Simulation summary

V3Fe in Pm-3n, Mn-for-Fe substitution, 1 in 8 by LDA (remark: doubtful: it includes the strain energy of another functional's geometry) → substitution energy 0.38 eV
Co3CuAl4 in P2/m, Pt-for-Cu substitution, 1 in 4 by r²SCAN+rVV10 → substitution energy -1.29 eV
Ni3InSn2 in P6/mmm, Ga-for-In substitution, 1 in 6 by r2SCAN → substitution energy 0.03 eV
ZrW2O8 in Pmn21, Hf substituting for Zr, 1 in 4 by PBEsol → substitution energy -0.19 eV
TiO2-II in Pbcn, Ag substituting for Ti, 1 in 8 by mBEEF (remark: doubtful: it includes the strain energy of another functional's geometry) → substitution energy 11.27 eV
Pb3TiSn2O9 in P3m1, Bi-for-Pb substitution (site 3 of 3), 1 in 6 by vdW-DF-cx (remark: doubtful: it includes the strain energy of another functional's geometry) → substitution energy 1.70 eV
HfZr2TiN2 in Amm2, S substituting for N (next to 2 Hf, 2 Ti and 2 Zr), 1 in 8 by PBEsol → substitution energy 1.26 eV
Pt2AgGa in P4/mmm, Si-for-Ga substitution, 1 in 8 by BLYP (remark: doubtful: it includes the strain energy of another functional's geometry) → substitution energy 0.24 eV
SrMg11Pt in C2/m, Ba substituting for Sr, 1 in 4 by vdW-DF-C09 (remark: doubtful: it includes the strain energy of another functional's geometry) → substitution energy -0.06 eV
cubic perovskite BaNbO3 in Pm-3m, Na-for-Nb substitution, 1 in 8 by AM05 (remark: doubtful: it includes the strain energy of another functional's geometry) → substitution energy 1.03 eV
LaFeCN in P4/nmm, Mn-for-Fe substitution, 1 in 8 by PBEsol (remark: doubtful: the cells may be in different spin or electronic states, so their differences needn't come from the stated change) → substitution energy 0.23 eV
Ti2TaMn in P4/mmm, Mo substituting for Ti, 1 in 16 by r2SCAN → substitution energy 0.13 eV
In2AlAs3 in Pm, Fe substituting for Al (site 1 of 2), 1 in 4 by PBEsol → substitution energy 2.23 eV
Ca2IrNi4Sb3 in C222, Ag-for-Ni substitution (site 3 of 3), 1 in 12 by PBEsol → substitution energy 0.77 eV
MgCdSTe in I212121, As-for-S substitution, 1 in 8 by HSE06 (remark: doubtful: it includes the strain energy of another functional's geometry) → substitution energy 2.48 eV
BaOsF6 in R-3m, Ca-for-Ba substitution, 1 in 4 by r2SCAN → substitution energy 1.32 eV
CaRh3Ga2 in P6/mmm, Pb-for-Ga substitution, 1 in 12 by PBEsol → substitution energy 1.67 eV
CaYPt4Sn2 in P-6m2, Ag-for-Pt substitution (next to 3 Ca, 4 Pt, 3 Sn and 1 Y), 1 in 16 by HSE06 → substitution energy 1.05 eV
strontium tin oxide (SrSnO3) in Cmcm, Pb-for-Sn substitution, 1 in 6 by HSE06 (remark: doubtful: it includes the strain energy of another functional's geometry) → substitution energy 2.73 eV
ordered Sn0.375Ge0.625 in Cm, Al-for-Sn substitution (site 3 of 3), 1 in 12 by HSE06 (remark: doubtful: it includes the strain energy of another functional's geometry) → substitution energy 0.08 eV
ThCoSb in F-43m, Pt-for-Co substitution, 1 in 8 by PET-OMat-S (machine-learned potential) → substitution energy -1.16 eV
Mg2TiRh4In in P4/mmm, Si substituting for In, 1 in 4 by r²SCAN+D3(BJ) → substitution energy -0.91 eV
Zr3CuAl3Si2 in P31m, In-for-Al substitution, 1 in 9 by PET-OMat-S (machine-learned potential) → substitution energy 1.04 eV
Cr3N2 in C2/m, P-for-N substitution (site 2 of 3), 1 in 18 by PBEsol → substitution energy 1.16 eV